First-principles data

Compound & Space group & Method & K$_{0}$ [GPa] \\
\hline
CsRbK$_{4}$Te$_{2}$H$_{2}$ & #139 & LDA & 19 \\